DFT results

At the DFT-HSE06 level, the aluminum self-interstitial (Al_i) in w-aluminum nitride (charge +2, spin 1/2, about C3v symmetry, nucleus: N with 4 Al at 1.88 to 1.90 Å, 2.71 Å from the atom with the most spin, mean of 3 alike) (remark: this charge is never the stable one; the sign means little, as η is near 1) shows a ¹⁴N NQCC of 0.21 MHz and an electric field gradient asymmetry parameter of 0.95.

At the r²SCAN on HSE06 geometries level, a germanium atom occupying a nitrogen lattice site (Ge_N) in wurtzite gallium nitride in P63mc (charge +2, spin 3/2, about C3v symmetry, nucleus: N with 4 Ga at 1.90 to 1.97 Å, 3.2 Å from the atom with the most spin, mean of 3 alike) shows a ¹⁴N NQCC of 0.55 MHz and a site spin magnetisation (Voronoi-cell integration) of 0.093 electrons.

According to r²SCAN on HSE06 geometries, the complex formed by a germanium atom occupying a silicon lattice site and a carbon atom occupying a nitrogen lattice site (Ge_Si–C_N) in beta-silicon nitride (charge 0, spin 1/2, on the N site with 3 Si at a mean 1.73 Å, about Cs symmetry, nucleus: N with 3 Si at 1.73 Å, 2.85 Å from the atom with the most spin, mean of 2 alike) has a ¹⁴N NQCC of -2.19 MHz and a site spin magnetisation (Voronoi-cell integration) of 0.015 electrons.